Calculated properties

PtMnSi [P-6m2, no. 187] was studied in r2SCAN, where its small-sphere absorption in water over the 400–700 nm range equals 14 μm²/μm³ and its small-sphere absorption in water over the 700–1350 nm range equals 7.7 μm²/μm³. BiCmCl6 [C2, no. 5] was studied in r2SCAN+rVV10, where its mean Bader basin volume V_Bader of Bi equals 20.2 Å^3, its mean atomic basin volume of curium from Bader analysis equals 19.3 Å^3 and its mean Bader basin volume V_Bader of Cl equals 33.9 Å^3. Within r2SCAN, Sc8IrCu2 [C2/m] is found to have a density of states at the Fermi energy of 0.41 per eV per atom. Within r2SCAN, AuNi3Si6 [R-3m, no. 166] is found to have an intensity reflection coefficient at 450 nm of 48 %, an intensity reflection coefficient at 550 nm of 48 %, an intensity reflection coefficient at 633 nm of 50 % and an intensity reflection coefficient at 650 nm of 51 %. CuGe2Te4 [P-42m, no. 111] was studied in r2SCAN+rVV10, where its shortest Cu–Te bond length equals 2.54 Å and its shortest Ge–Te bond length equals 2.69 Å. Ca2P2Se6 [R-3, no. 148] was studied in r2SCAN+rVV10, where its zz component of the Se electric-field-gradient tensor in its principal axis system equals 47.3 ×10²¹ V/m² and its (Vxx − Vyy)/Vzz at the Se site equals 0.07. NiPdZnGa [F-43m] was studied in r2SCAN, where its density of states at the Fermi energy equals 0.44 per eV per atom. Within r2SCAN, BaO6 [Pbca, no. 61] is found to have a Ba 5p orbital occupancy per atom of 6.0, a centre of gravity of the occupied Ba 5p states with respect to the Fermi energy of -12.34 eV, an O 2p orbital occupancy per atom of 4.0 and a centre of gravity of the occupied O 2p states with respect to the Fermi energy of -5.24 eV.